{"compound": "adsorbate-free Co (0001) facet", "system": "surface Co atom (bonded to 9 Co, and to Cl of the adsorbate; level with the adsorbate-free surface's top heavy atom; one of 3 alike) beside the adsorbed product of the step SiCl4 → SiCl3* + Cl*, surface coverage 1.19 nm⁻²", "method": "r²SCAN+rVV10", "remark": "the product may have lower forms", "shortest bond length Co-Co [Å]": 2.41, "longest bond length Co-Co [Å]": 2.53, "bond length Co-Cl (to the adsorbate) [Å]": 2.34}